Calculations on NiZrGeAs in P4/nmm (at 8 GPa) with DFT-PBEsol yield a DOS near EF (about ±0.2 eV) of 0.686 states/eV per atom, a near-EF spin polarization of -23.38 % and a maximum site-projected spin moment of 0.165 μ_B.

With r2SCAN+rVV10, we obtain for CdGe₂Br₆ in C2/m a density of 4.667 g/cm³, a nearest-neighbor distance averaged over all atoms of 2.797 Å, a unit cell dimension b of 3.991 Å, a lattice parameter c of 7.834 Å, a conventional-cell β of 101.6 ° and a ⟨dNN⟩ (Cd site, 6-fold coordination) of 2.790 Å.

With mBEEF, we obtain for InAlAsSb in P21/m (on the lattice of InAlPSb) a DOS near EF (about ±0.2 eV) of 0.326 states/eV per atom.

Calculations on TiTa₃Si₂C₆ in P3m1 with MACE-MPA-0 (machine-learned potential) yield a volume of 12.7 A^3/atom.

Calculations on La₃Ru₂Ge₃ in C2/m (on the lattice of La3Ru2Sn3) with PET-OMat-S (machine-learned potential) yield a bulk modulus of 37 GPa.

Calculations on Ta2SnS4Se2 in P3m1 (+2.4% biaxial strain in the (0001) plane, other dimensions held) with OFR2 yield a DOS near EF (about ±0.2 eV) of 0.724 states/eV per atom.

Calculations on In₅NP₂As₂ in R3m with DFT-PBEsol yield a volume of 24.4 A^3/atom.

With DFT (LDA), we obtain for IF₅ (iodine pentafluoride) in Cmc2₁ (at 3 GPa) a calculated band-gap energy of 4.46 eV.

Calculations on Ga4AlAs5 in I-4 with DFT-PBEsol yield a polycrystalline P-wave velocity of 5.068 km/s, an isotropic aggregate VS of 2.896 km/s and a Debye characteristic temperature from elastic data of 336.9 K.

Calculations on HfZn3AlGa2 in C2/m (C2/m order with 67% unlike pairs) with r2SCAN+SOC yield a calculated band-gap energy of 0.00 eV.

With DFT-r2SCAN, we obtain for Sn₃Ti₃CoSeS in P6̄ a volume of 18.8 A^3/atom.

Calculations on KO3Br in P21/m with DFT-PBEsol (remark: without LO-TO splitting) yield a highest phonon wavenumber at q = 0 (without LO–TO splitting) of 795 cm-1.

Calculations on Hf₃GeN in Cmcm (+1.6% biaxial strain in the (100) plane, other dimensions held) with DFT-PBEsol yield a DOS near EF (about ±0.2 eV) of 0.388 states/eV per atom, an energy relative to the unstrained structure of 9.818 meV per atom and a ⟨σ∥⟩ (tension positive) of 6.191 GPa.

With r2SCAN-L, we obtain for Mg₃MoN₃ in Cmcm (+0.8% biaxial strain in the (001) plane) a DOS near EF (about ±0.4 eV) of 0.109 states/eV per atom, an energy relative to the unstrained structure of 0.997 meV per atom and a ⟨σ∥⟩ (tension positive) of 2.273 GPa.

With PBEsol+DMFT, we obtain for Mn₂SbN in P6̄m2 (remark: not the ground state) a largest long-lived d-shell local moment in the paramagnetic state of 3.938 μ_B and a largest instantaneous d-shell magnetic moment of 4.055 μ_B.

With DFT-PBEsol, we obtain for Co2RhNi2Al5 in P4mm (remark: doubtful) a magnetic moment of 0.02 μB/atom.